Relaxed structures from a DFT study of interstitial O at the coherent twin boundary on (112) in Ta (Im-3m)

They can include metastable forms and reference structures, such as a clean host or a free molecule. Learned potentials proposed many of the starting structures, and made any amorphous part.

A guest at one site (OTa156), relaxed in r2SCAN with the slip held:
157
Lattice="0 -9.348 0 8.5867 4.674 0 0 0 35.1495" pbc="T T T"
Ta 0.492 -7.016 0.642
Ta 3.354 -7.017 0.637
Ta 0.493 -2.34 0.641
Ta 3.356 -2.341 0.637
Ta 6.217 -2.344 0.642
Ta 6.218 2.331 0.639
Ta 2.401 -4.68 1.984
Ta 5.264 -4.681 1.989
Ta 8.126 -4.678 1.991
Ta 2.4 -0.004 1.987
Ta 5.264 -0.006 1.986
Ta 8.123 -0.007 1.989
Ta 1.44 -7.017 3.337
Ta 1.443 -2.337 3.33
Ta 4.306 -2.34 3.329
Ta 7.167 -2.343 3.346
Ta 4.303 2.327 3.328
Ta 7.165 2.33 3.337
Ta 0.475 -4.678 4.673
Ta 3.341 -4.679 4.676
Ta 6.201 -4.681 4.69
Ta 0.475 -0.003 4.69
Ta 3.338 -0.003 4.682
Ta 6.204 -0.003 4.69
Ta 2.37 -7.016 6.044
Ta 2.371 -2.325 6.017
Ta 5.237 -2.338 6.033
Ta 5.226 2.334 6.03
Ta 8.09 2.327 6.041
Ta 8.099 -2.343 6.054
Ta 1.413 -4.669 7.286
Ta 4.273 -4.66 7.337
Ta 7.14 -4.674 7.332
Ta 1.406 0.008 7.35
Ta 4.274 0.007 7.331
Ta 7.137 -0.011 7.368
Ta 3.415 -6.997 8.746
Ta 3.424 -2.293 8.719
Ta 6.262 2.325 8.744
Ta 0.538 -6.981 8.804
Ta 0.53 -2.345 8.752
Ta 6.261 -2.344 8.755
Ta 2.054 -4.534 9.943
Ta 4.837 -4.682 10.082
Ta 7.641 -4.721 10.083
Ta 1.889 -0.012 10.118
Ta 4.724 0.013 10.114
Ta 7.574 0.033 10.153
O 0.628 -5.833 10.716
Ta 2.714 -7.028 11.486
Ta 2.761 -2.336 11.496
Ta 5.548 -2.34 11.514
Ta 5.611 2.304 11.492
Ta 8.487 2.322 11.511
Ta 8.253 -2.625 11.689
Ta 0.856 -4.73 12.772
Ta 3.711 -4.7 12.795
Ta 3.729 -0.002 12.825
Ta 6.563 -4.727 12.861
Ta 0.892 -0.089 12.878
Ta 6.567 -0.023 12.855
Ta 1.846 -7.037 14.176
Ta 1.866 -2.377 14.186
Ta 4.702 -2.358 14.193
Ta 4.719 2.34 14.156
Ta 7.594 2.3 14.192
Ta 7.547 -2.369 14.284
Ta 2.836 -4.686 15.518
Ta 2.849 -0.006 15.535
Ta 5.708 0.007 15.54
Ta 8.577 -0.004 15.533
Ta 5.697 -4.687 15.557
Ta 8.572 4.646 15.568
Ta 0.977 -7.009 16.889
Ta 3.843 -7.003 16.873
Ta 0.976 -2.341 16.896
Ta 3.831 -2.335 16.88
Ta 6.692 -2.337 16.916
Ta 6.705 2.338 16.897
Ta 1.953 -4.667 18.232
Ta 4.816 -4.666 18.238
Ta 7.686 -4.671 18.249
Ta 1.958 0.009 18.24
Ta 4.814 0.016 18.234
Ta 7.68 0.012 18.243
Ta 0.064 -6.997 19.591
Ta 2.927 -6.995 19.58
Ta 0.063 -2.326 19.597
Ta 2.924 -2.324 19.584
Ta 5.785 -2.321 19.589
Ta 5.787 2.351 19.591
Ta 1.039 -4.658 20.938
Ta 3.899 -4.656 20.931
Ta 6.763 -4.656 20.941
Ta 1.039 0.016 20.939
Ta 3.899 0.02 20.932
Ta 6.762 0.018 20.937
Ta 2.008 -6.991 22.283
Ta 2.007 -2.318 22.284
Ta 4.869 -2.318 22.282
Ta 7.733 -2.317 22.289
Ta 4.869 2.358 22.285
Ta 7.731 2.356 22.291
Ta 0.117 -4.654 23.639
Ta 2.98 -4.654 23.635
Ta 5.841 -4.653 23.638
Ta 0.116 0.021 23.639
Ta 2.979 0.02 23.634
Ta 5.841 0.02 23.636
Ta 1.07 -6.992 24.946
Ta 3.931 -6.993 24.944
Ta 1.069 -2.319 24.945
Ta 3.932 -2.318 24.942
Ta 6.794 -2.318 24.945
Ta 6.793 2.355 24.947
Ta 1.919 -4.659 26.339
Ta 4.781 -4.658 26.337
Ta 7.644 -4.659 26.341
Ta 1.92 0.016 26.338
Ta 4.782 0.015 26.337
Ta 7.644 0.015 26.34
Ta 0.453 -7.001 27.688
Ta 3.316 -7.002 27.685
Ta 0.454 -2.327 27.687
Ta 3.317 -2.327 27.685
Ta 6.179 -2.327 27.686
Ta 6.178 2.347 27.687
Ta 2.442 -4.669 29.09
Ta 5.304 -4.669 29.09
Ta 8.166 -4.669 29.092
Ta 2.443 0.005 29.09
Ta 5.305 0.004 29.09
Ta 8.166 0.005 29.092
Ta 1.487 -7.01 30.393
Ta 1.486 -2.336 30.393
Ta 4.348 -2.336 30.393
Ta 7.211 -2.335 30.395
Ta 4.349 2.338 30.393
Ta 7.211 2.339 30.394
Ta 0.514 -4.676 31.747
Ta 3.376 -4.675 31.744
Ta 6.238 -4.675 31.744
Ta 0.514 0 31.746
Ta 3.377 -0.001 31.745
Ta 6.239 -0.001 31.745
Ta 2.409 -7.014 33.091
Ta 2.41 -2.339 33.092
Ta 5.272 -2.34 33.093
Ta 8.134 -2.34 33.096
Ta 5.273 2.334 33.092
Ta 8.135 2.335 33.095
Ta 1.448 -4.677 34.441
Ta 4.31 -4.679 34.441
Ta 7.171 -4.678 34.441
Ta 1.447 -0.003 34.439
Ta 4.311 -0.003 34.44
Ta 7.173 -0.005 34.441

A guest at one site (OTa156), relaxed in r2SCAN with the slip held:
157
Lattice="0 -9.348 0 8.5867 4.674 0 0 0 35.1495" pbc="T T T"
Ta 0.512 -6.993 0.626
Ta 3.373 -6.99 0.634
Ta 0.508 -2.314 0.624
Ta 3.373 -2.315 0.631
Ta 6.235 -2.318 0.634
Ta 6.234 2.36 0.633
Ta 2.41 -4.674 1.98
Ta 5.269 -4.674 1.993
Ta 8.133 -4.675 1.975
Ta 2.402 0 1.974
Ta 5.268 0.005 1.978
Ta 8.133 0.001 1.974
Ta 1.436 -7.045 3.323
Ta 1.431 -2.356 3.317
Ta 4.294 -2.36 3.337
Ta 7.155 -2.366 3.32
Ta 4.303 2.313 3.338
Ta 7.154 2.314 3.325
Ta 0.447 -4.728 4.643
Ta 3.307 -4.728 4.688
Ta 6.174 -4.728 4.692
Ta 0.448 -0.063 4.672
Ta 3.314 -0.047 4.681
Ta 6.169 -0.04 4.65
Ta 2.335 -7.106 6.029
Ta 2.342 -2.386 6.01
Ta 5.192 -2.391 6.03
Ta 8.044 -2.438 5.979
Ta 5.199 2.251 6.05
Ta 8.052 2.251 6.042
Ta 1.45 -4.759 7.212
Ta 4.236 -4.764 7.349
Ta 1.358 -0.116 7.342
Ta 7.079 -0.094 7.339
Ta 7.077 -4.771 7.354
Ta 4.216 -0.087 7.367
Ta 0.4 -7.195 8.742
Ta 3.303 -2.441 8.744
O 8.575 -0.529 8.744
Ta 3.3 -7.105 8.755
Ta 6.084 -2.465 8.759
Ta 0.463 -2.376 8.767
Ta 6.176 2.224 8.781
Ta 1.842 -4.77 10.1
Ta 4.733 -4.767 10.114
Ta 7.602 -4.786 10.118
Ta 1.885 -0.11 10.125
Ta 4.687 -0.091 10.144
Ta 7.449 -0.097 10.353
Ta 2.748 -7.074 11.506
Ta 2.754 -2.434 11.51
Ta 5.619 -2.414 11.543
Ta 5.615 2.258 11.54
Ta 8.476 2.256 11.537
Ta 8.482 -2.46 11.581
Ta 0.88 -4.738 12.827
Ta 3.745 -4.731 12.811
Ta 3.714 -0.06 12.844
Ta 6.606 -4.737 12.851
Ta 0.882 -0.074 12.851
Ta 6.563 -0.055 12.946
Ta 1.874 -7.049 14.184
Ta 1.872 -2.379 14.189
Ta 4.729 -2.386 14.195
Ta 7.598 -2.388 14.228
Ta 4.733 2.316 14.194
Ta 7.598 2.309 14.222
Ta 2.867 -4.692 15.531
Ta 2.855 -0.018 15.544
Ta 0.005 -4.691 15.555
Ta 5.724 -4.693 15.559
Ta 0.001 -0.021 15.56
Ta 5.718 -0.015 15.567
Ta 0.986 -7.01 16.899
Ta 3.845 -7.008 16.891
Ta 0.983 -2.339 16.901
Ta 3.845 -2.34 16.892
Ta 6.712 -2.341 16.905
Ta 6.71 2.339 16.909
Ta 1.953 -4.659 18.239
Ta 4.814 -4.659 18.249
Ta 1.954 0.015 18.241
Ta 4.812 0.016 18.248
Ta 7.678 -4.66 18.256
Ta 7.68 0.014 18.252
Ta 0.06 -6.983 19.598
Ta 2.92 -6.982 19.587
Ta 0.059 -2.309 19.599
Ta 2.922 -2.309 19.586
Ta 5.784 -2.309 19.595
Ta 5.782 2.366 19.598
Ta 1.032 -4.636 20.941
Ta 3.894 -4.635 20.939
Ta 6.755 -4.635 20.946
Ta 1.03 0.039 20.94
Ta 3.892 0.04 20.938
Ta 6.756 0.039 20.942
Ta 2.001 -6.964 22.287
Ta 2.001 -2.289 22.287
Ta 4.863 -2.29 22.288
Ta 7.725 -2.289 22.291
Ta 4.862 2.384 22.289
Ta 7.725 2.384 22.292
Ta 0.112 -4.62 23.639
Ta 2.973 -4.62 23.638
Ta 5.835 -4.62 23.64
Ta 0.111 0.054 23.64
Ta 2.973 0.054 23.636
Ta 5.836 0.054 23.64
Ta 1.066 -6.952 24.943
Ta 3.928 -6.953 24.942
Ta 1.066 -2.278 24.943
Ta 3.928 -2.277 24.941
Ta 6.79 -2.279 24.944
Ta 6.79 2.396 24.944
Ta 1.921 -4.612 26.342
Ta 4.782 -4.612 26.34
Ta 7.645 -4.612 26.343
Ta 1.922 0.062 26.341
Ta 4.785 0.062 26.342
Ta 7.645 0.062 26.34
Ta 0.481 -6.946 27.686
Ta 3.343 -6.946 27.687
Ta 0.481 -2.272 27.686
Ta 3.344 -2.272 27.687
Ta 6.206 -2.272 27.687
Ta 6.206 2.402 27.687
Ta 2.481 -4.608 29.087
Ta 5.343 -4.608 29.087
Ta 8.206 -4.608 29.087
Ta 2.482 0.065 29.087
Ta 5.342 0.065 29.089
Ta 8.206 0.066 29.086
Ta 1.526 -6.947 30.388
Ta 4.388 -6.947 30.39
Ta 1.526 -2.274 30.389
Ta 4.388 -2.274 30.391
Ta 7.249 -2.273 30.39
Ta 7.249 2.401 30.388
Ta 0.553 -4.617 31.74
Ta 3.414 -4.616 31.74
Ta 6.275 -4.615 31.74
Ta 0.552 0.058 31.736
Ta 3.414 0.058 31.74
Ta 6.277 0.058 31.739
Ta 2.444 -6.962 33.088
Ta 2.445 -2.289 33.087
Ta 5.307 -2.288 33.091
Ta 8.17 -2.289 33.085
Ta 5.307 2.386 33.088
Ta 8.169 2.387 33.083
Ta 1.477 -4.637 34.436
Ta 4.337 -4.637 34.438
Ta 7.199 -4.638 34.433
Ta 1.477 0.036 34.429
Ta 4.337 0.038 34.437
Ta 7.2 0.037 34.434

A guest at one site (OTa156), relaxed in r2SCAN with the slip held:
157
Lattice="0 -9.348 0 8.5867 4.674 0 0 0 35.1495" pbc="T T T"
Ta 0.468 -7.011 0.641
Ta 3.329 -7.012 0.637
Ta 0.471 -2.338 0.635
Ta 3.33 -2.334 0.642
Ta 6.193 -2.335 0.644
Ta 6.195 2.331 0.639
Ta 2.406 -4.677 1.988
Ta 5.272 -4.682 1.979
Ta 8.137 -4.673 1.982
Ta 2.414 0.004 1.997
Ta 5.272 -0.004 1.985
Ta 8.13 -0.005 1.983
Ta 1.478 -7.011 3.346
Ta 1.493 -2.345 3.33
Ta 4.359 -2.334 3.342
Ta 7.22 -2.337 3.342
Ta 4.337 2.33 3.325
Ta 7.208 2.323 3.32
Ta 6.281 -4.692 4.632
Ta 0.571 -4.676 4.676
Ta 3.428 -4.677 4.676
Ta 0.58 -0.02 4.673
Ta 3.441 -0.001 4.71
Ta 6.297 -0.017 4.681
Ta 2.541 -6.991 6.049
Ta 5.388 -2.351 6.042
Ta 2.516 -2.344 6.026
Ta 5.353 2.331 6.027
Ta 8.232 2.302 6.005
Ta 8.269 -2.358 6.083
Ta 7.162 -4.847 7.243
Ta 4.396 -4.651 7.353
Ta 1.581 -4.615 7.35
Ta 1.579 -0.002 7.366
Ta 4.461 -0.008 7.365
Ta 7.302 0.014 7.351
O 8.579 -3.453 7.979
Ta 6.546 -2.332 8.745
Ta 3.703 -6.983 8.797
Ta 0.741 -2.304 8.754
Ta 3.631 -2.301 8.759
Ta 6.486 2.338 8.781
Ta 0.987 -6.748 8.984
Ta 5.088 -4.648 10.111
Ta 7.95 -4.638 10.11
Ta 5.065 -0.01 10.114
Ta 7.897 0.043 10.114
Ta 2.235 -4.545 10.16
Ta 2.257 0.031 10.153
Ta 3.011 -6.961 11.537
Ta 0.122 -2.297 11.524
Ta 3.002 -2.301 11.546
Ta 5.871 -2.327 11.498
Ta 5.861 2.353 11.533
Ta 0.147 -6.973 11.575
Ta 3.935 -4.654 12.844
Ta 6.799 -4.661 12.821
Ta 1.067 0.019 12.84
Ta 3.922 0.008 12.843
Ta 6.783 0.007 12.829
Ta 1.062 -4.632 12.859
Ta 1.995 -6.999 14.203
Ta 1.991 -2.329 14.202
Ta 4.864 -2.333 14.189
Ta 7.722 -2.326 14.202
Ta 4.851 2.341 14.183
Ta 7.711 2.346 14.187
Ta 0.053 -4.663 15.544
Ta 2.917 -4.669 15.549
Ta 5.779 -4.678 15.53
Ta 0.051 0 15.539
Ta 2.912 -0.004 15.546
Ta 5.773 -0.003 15.532
Ta 0.975 -7.014 16.89
Ta 3.837 -7.019 16.885
Ta 0.974 -2.34 16.891
Ta 3.839 -2.344 16.892
Ta 6.699 -2.343 16.884
Ta 6.698 2.331 16.881
Ta 1.902 -4.682 18.24
Ta 4.764 -4.687 18.233
Ta 7.625 -4.684 18.232
Ta 1.9 -0.009 18.238
Ta 4.763 -0.012 18.234
Ta 7.625 -0.007 18.234
Ta 2.827 -7.025 19.583
Ta 5.691 -2.35 19.581
Ta 2.83 -2.349 19.586
Ta 8.552 -2.348 19.582
Ta 5.689 2.323 19.582
Ta 8.552 2.325 19.586
Ta 0.899 -4.688 20.933
Ta 3.761 -4.69 20.932
Ta 6.623 -4.69 20.928
Ta 0.898 -0.015 20.933
Ta 3.762 -0.015 20.933
Ta 6.624 -0.014 20.929
Ta 1.842 -7.027 22.279
Ta 1.844 -2.354 22.279
Ta 4.706 -2.354 22.278
Ta 7.567 -2.354 22.276
Ta 4.705 2.32 22.279
Ta 7.567 2.321 22.278
Ta 2.797 -4.691 23.632
Ta 5.659 -4.69 23.63
Ta 8.521 -4.69 23.631
Ta 2.797 -0.016 23.632
Ta 5.659 -0.016 23.631
Ta 8.521 -0.017 23.631
Ta 0.878 -7.025 24.938
Ta 3.74 -7.026 24.939
Ta 0.879 -2.352 24.938
Ta 3.741 -2.352 24.938
Ta 6.602 -2.352 24.937
Ta 6.602 2.322 24.937
Ta 1.728 -4.686 26.339
Ta 4.591 -4.686 26.339
Ta 7.452 -4.686 26.336
Ta 1.727 -0.012 26.338
Ta 4.59 -0.012 26.338
Ta 7.452 -0.012 26.337
Ta 0.29 -7.019 27.684
Ta 3.151 -7.019 27.686
Ta 0.29 -2.345 27.685
Ta 3.153 -2.345 27.687
Ta 6.015 -2.345 27.686
Ta 6.014 2.329 27.685
Ta 2.301 -4.678 29.088
Ta 5.162 -4.679 29.089
Ta 8.024 -4.679 29.086
Ta 2.299 -0.006 29.087
Ta 5.161 -0.006 29.087
Ta 8.024 -0.005 29.086
Ta 1.357 -7.014 30.393
Ta 4.219 -7.014 30.393
Ta 1.356 -2.34 30.393
Ta 4.219 -2.34 30.395
Ta 7.081 -2.34 30.392
Ta 7.08 2.334 30.392
Ta 0.403 -4.676 31.744
Ta 3.266 -4.676 31.747
Ta 6.129 -4.675 31.745
Ta 0.403 -0.001 31.745
Ta 3.265 -0.001 31.746
Ta 6.127 -0.002 31.743
Ta 2.322 -7.011 33.094
Ta 2.323 -2.337 33.093
Ta 5.184 -2.337 33.095
Ta 8.047 -2.338 33.092
Ta 5.186 2.336 33.092
Ta 8.048 2.335 33.091
Ta 1.39 -4.674 34.441
Ta 4.252 -4.674 34.443
Ta 7.114 -4.675 34.441
Ta 1.39 0.001 34.444
Ta 4.251 -0.001 34.442
Ta 7.113 -0.002 34.437

A guest at one site (OTa156), relaxed in r2SCAN with the slip held:
157
Lattice="0 -9.348 0 8.5867 4.674 0 0 0 35.1495" pbc="T T T"
Ta 0.504 -7.021 0.646
Ta 0.502 -2.367 0.622
Ta 3.363 -2.342 0.641
Ta 6.224 -2.336 0.638
Ta 6.21 2.322 0.621
Ta 3.35 -7.019 0.657
Ta 8.073 -4.699 1.913
Ta 2.384 -4.693 1.989
Ta 5.227 -4.684 1.983
Ta 2.372 -0.01 2.002
Ta 5.25 0.009 2.015
Ta 8.122 -0.032 1.99
Ta 1.422 -2.406 3.305
Ta 4.271 -2.316 3.346
Ta 7.099 -2.348 3.323
Ta 7.101 2.297 3.321
Ta 1.378 -7.042 3.414
Ta 4.234 -7.012 3.362
Ta 0.207 -0.262 4.528
Ta 0.433 -4.658 4.711
Ta 6.09 -4.673 4.691
Ta 3.309 -4.62 4.701
Ta 3.306 -0.001 4.701
Ta 6.152 -0.014 4.719
O 1.087 -8.052 5.408
Ta 2.313 -2.299 6.06
Ta 5.148 -2.289 6.062
Ta 8.018 -2.307 6.064
Ta 8.02 2.303 6.085
Ta 5.222 2.356 6.072
Ta 2.491 -6.787 6.205
Ta 1.338 0.068 7.32
Ta 7.067 -4.659 7.38
Ta 1.362 -4.6 7.425
Ta 4.236 -4.619 7.403
Ta 7.077 0.032 7.403
Ta 4.206 0.051 7.387
Ta 0.508 -6.971 8.797
Ta 0.528 -2.297 8.793
Ta 3.378 -2.273 8.793
Ta 6.241 -2.295 8.77
Ta 6.262 2.368 8.804
Ta 3.398 -6.954 8.856
Ta 7.699 -4.648 10.127
Ta 1.962 0.032 10.118
Ta 4.843 0.029 10.138
Ta 7.717 0.03 10.142
Ta 1.995 -4.63 10.156
Ta 4.852 -4.636 10.157
Ta 2.844 -2.304 11.547
Ta 5.704 -2.312 11.545
Ta 8.566 -2.318 11.546
Ta 5.704 2.357 11.547
Ta 8.567 2.362 11.547
Ta 2.839 -6.998 11.562
Ta 6.659 -4.66 12.848
Ta 0.934 0.013 12.844
Ta 0.935 -4.656 12.852
Ta 3.798 -4.657 12.856
Ta 3.802 0.012 12.85
Ta 6.662 0.014 12.851
Ta 1.906 -7.003 14.202
Ta 1.905 -2.325 14.202
Ta 4.769 -2.328 14.202
Ta 7.631 -2.327 14.199
Ta 4.769 2.344 14.203
Ta 7.631 2.346 14.199
Ta 0.007 -4.669 15.549
Ta 5.732 -4.669 15.549
Ta 0.008 0.004 15.546
Ta 2.87 -4.669 15.552
Ta 2.871 0.004 15.55
Ta 5.733 0.003 15.551
Ta 0.968 -7.011 16.895
Ta 3.831 -7.012 16.897
Ta 0.968 -2.337 16.896
Ta 3.831 -2.337 16.898
Ta 6.694 -2.338 16.896
Ta 6.693 2.337 16.896
Ta 1.924 -4.679 18.244
Ta 4.786 -4.679 18.244
Ta 7.648 -4.68 18.242
Ta 1.924 -0.005 18.243
Ta 4.786 -0.005 18.245
Ta 7.649 -0.005 18.243
Ta 0.016 -7.021 19.591
Ta 2.878 -7.02 19.592
Ta 0.016 -2.345 19.592
Ta 2.878 -2.346 19.593
Ta 5.741 -2.346 19.591
Ta 5.74 2.328 19.592
Ta 0.979 -4.686 20.938
Ta 3.84 -4.686 20.939
Ta 6.703 -4.685 20.938
Ta 0.979 -0.012 20.938
Ta 3.841 -0.012 20.94
Ta 6.703 -0.012 20.939
Ta 1.945 -7.025 22.286
Ta 1.946 -2.351 22.286
Ta 4.808 -2.351 22.286
Ta 7.67 -2.35 22.286
Ta 4.807 2.324 22.287
Ta 7.669 2.324 22.286
Ta 0.056 -4.688 23.636
Ta 2.918 -4.689 23.638
Ta 5.78 -4.689 23.638
Ta 0.055 -0.014 23.637
Ta 2.918 -0.015 23.638
Ta 5.78 -0.014 23.638
Ta 1.011 -7.026 24.94
Ta 3.873 -7.025 24.941
Ta 1.011 -2.351 24.939
Ta 3.874 -2.351 24.941
Ta 6.736 -2.352 24.94
Ta 6.736 2.323 24.94
Ta 1.883 -4.688 26.345
Ta 4.746 -4.688 26.345
Ta 7.609 -4.687 26.343
Ta 1.885 -0.014 26.344
Ta 4.747 -0.014 26.344
Ta 7.608 -0.014 26.342
Ta 0.487 -7.023 27.691
Ta 3.349 -7.023 27.693
Ta 0.486 -2.349 27.689
Ta 3.348 -2.348 27.692
Ta 6.21 -2.35 27.691
Ta 6.211 2.326 27.689
Ta 2.496 -4.686 29.085
Ta 5.359 -4.685 29.087
Ta 8.222 -4.686 29.084
Ta 2.497 -0.011 29.086
Ta 5.358 -0.01 29.085
Ta 8.22 -0.013 29.08
Ta 1.544 -7.023 30.392
Ta 1.543 -2.349 30.391
Ta 4.404 -2.346 30.395
Ta 7.267 -2.348 30.392
Ta 4.406 2.327 30.396
Ta 7.268 2.325 30.389
Ta 0.568 -4.689 31.737
Ta 3.43 -4.685 31.747
Ta 6.291 -4.684 31.741
Ta 0.57 -0.011 31.741
Ta 3.432 -0.01 31.748
Ta 6.293 -0.012 31.74
Ta 2.455 -7.023 33.099
Ta 2.459 -2.348 33.091
Ta 5.316 -2.341 33.094
Ta 8.181 -2.348 33.092
Ta 5.319 2.326 33.09
Ta 8.186 2.319 33.086
Ta 1.474 -4.689 34.436
Ta 4.331 -4.683 34.445
Ta 7.193 -4.689 34.425
Ta 1.476 -0.01 34.442
Ta 7.201 -0.013 34.436
Ta 4.34 -0.002 34.454

A guest at one site (OTa156), relaxed in r2SCAN with the slip held:
157
Lattice="0 -9.348 0 8.5867 4.674 0 0 0 35.1495" pbc="T T T"
Ta 0.21 -6.687 0.467
Ta 3.342 -6.97 0.645
Ta 6.102 -2.313 0.647
Ta 3.325 -2.353 0.66
Ta 0.459 -2.314 0.669
Ta 6.18 2.369 0.677
O 0.995 -8.21 1.422
Ta 2.365 -4.686 2.009
Ta 5.185 -4.704 2.012
Ta 8.029 -4.703 2.032
Ta 5.261 0.001 2.025
Ta 8.062 0.063 2.045
Ta 2.503 -0.163 2.129
Ta 1.378 -7.061 3.307
Ta 1.427 -2.395 3.401
Ta 4.286 -2.37 3.388
Ta 7.1 -2.33 3.381
Ta 4.253 2.299 3.365
Ta 7.132 2.305 3.4
Ta 0.494 -4.708 4.735
Ta 3.346 -4.725 4.728
Ta 6.201 -4.71 4.712
Ta 0.477 -0.045 4.738
Ta 6.216 -0.027 4.74
Ta 3.358 -0.048 4.767
Ta 2.392 -7.047 6.067
Ta 2.409 -2.387 6.087
Ta 5.278 -2.377 6.088
Ta 8.134 -2.368 6.073
Ta 5.255 2.307 6.077
Ta 8.128 2.297 6.089
Ta 1.468 -4.712 7.383
Ta 4.326 -4.712 7.383
Ta 7.187 -4.705 7.377
Ta 1.463 -0.035 7.385
Ta 4.327 -0.039 7.386
Ta 7.192 -0.033 7.387
Ta 0.614 -7.041 8.785
Ta 3.476 -7.039 8.781
Ta 0.612 -2.367 8.789
Ta 3.474 -2.371 8.784
Ta 6.339 -2.367 8.791
Ta 6.339 2.311 8.788
Ta 2.026 -4.699 10.134
Ta 4.888 -4.697 10.133
Ta 7.75 -4.696 10.133
Ta 2.025 -0.022 10.135
Ta 4.888 -0.022 10.133
Ta 7.75 -0.024 10.133
Ta 0.009 -7.029 11.532
Ta 2.872 -7.027 11.53
Ta 0.009 -2.353 11.532
Ta 2.872 -2.354 11.532
Ta 5.733 -2.355 11.533
Ta 5.734 2.32 11.53
Ta 0.957 -4.686 12.839
Ta 3.818 -4.685 12.839
Ta 6.681 -4.686 12.839
Ta 0.957 -0.012 12.839
Ta 3.818 -0.011 12.837
Ta 6.681 -0.012 12.837
Ta 1.92 -7.017 14.19
Ta 1.92 -2.344 14.19
Ta 4.782 -2.343 14.19
Ta 7.645 -2.344 14.19
Ta 4.782 2.331 14.19
Ta 7.645 2.33 14.19
Ta 0.014 -4.677 15.538
Ta 2.876 -4.677 15.539
Ta 5.738 -4.676 15.538
Ta 0.014 -0.003 15.538
Ta 2.876 -0.002 15.538
Ta 5.738 -0.003 15.537
Ta 0.968 -7.01 16.885
Ta 3.83 -7.01 16.885
Ta 0.968 -2.336 16.885
Ta 3.83 -2.336 16.885
Ta 6.692 -2.336 16.885
Ta 6.692 2.338 16.885
Ta 1.918 -4.67 18.234
Ta 4.781 -4.67 18.233
Ta 7.643 -4.67 18.233
Ta 1.918 0.004 18.233
Ta 4.78 0.004 18.233
Ta 7.643 0.004 18.233
Ta 0.006 -7.005 19.582
Ta 2.868 -7.005 19.583
Ta 0.006 -2.331 19.581
Ta 2.869 -2.33 19.582
Ta 5.731 -2.331 19.582
Ta 5.73 2.343 19.582
Ta 0.964 -4.666 20.929
Ta 3.826 -4.666 20.93
Ta 6.688 -4.666 20.93
Ta 0.963 0.008 20.93
Ta 3.826 0.008 20.93
Ta 6.688 0.008 20.929
Ta 1.928 -7.002 22.278
Ta 1.928 -2.327 22.277
Ta 4.79 -2.327 22.278
Ta 7.652 -2.328 22.277
Ta 4.79 2.346 22.278
Ta 7.652 2.347 22.277
Ta 0.035 -4.662 23.628
Ta 2.897 -4.662 23.63
Ta 5.758 -4.664 23.63
Ta 0.035 0.011 23.629
Ta 2.898 0.011 23.631
Ta 5.759 0.011 23.629
Ta 0.988 -7 24.933
Ta 3.851 -6.999 24.934
Ta 0.99 -2.325 24.93
Ta 3.853 -2.326 24.934
Ta 6.714 -2.326 24.932
Ta 6.714 2.348 24.931
Ta 1.862 -4.662 26.336
Ta 4.725 -4.665 26.341
Ta 7.587 -4.664 26.336
Ta 1.863 0.012 26.339
Ta 4.724 0.011 26.338
Ta 7.587 0.011 26.334
Ta 0.465 -7.004 27.684
Ta 3.324 -7.006 27.69
Ta 0.462 -2.325 27.679
Ta 3.324 -2.328 27.687
Ta 6.187 -2.329 27.683
Ta 6.187 2.346 27.682
Ta 2.469 -4.665 29.077
Ta 5.325 -4.671 29.084
Ta 8.192 -4.665 29.083
Ta 2.465 0.01 29.088
Ta 5.331 0.008 29.079
Ta 8.196 0.016 29.073
Ta 1.504 -7.001 30.39
Ta 1.501 -2.318 30.386
Ta 4.357 -2.324 30.392
Ta 7.218 -2.322 30.369
Ta 4.369 2.341 30.398
Ta 7.229 2.35 30.386
Ta 3.385 -4.662 31.74
Ta 6.242 -4.668 31.738
Ta 0.523 -4.635 31.72
Ta 6.232 0.024 31.723
Ta 0.523 0.018 31.757
Ta 3.372 0.02 31.759
Ta 8.082 -2.295 33.008
Ta 2.386 -6.98 33.104
Ta 2.401 -2.292 33.094
Ta 5.238 -2.309 33.083
Ta 5.266 2.343 33.116
Ta 8.138 2.383 33.093
Ta 4.289 -4.666 34.447
Ta 1.451 -4.566 34.4
Ta 7.106 -4.643 34.428
Ta 7.112 0.066 34.424
Ta 4.242 0.029 34.474
Ta 1.385 0.072 34.533
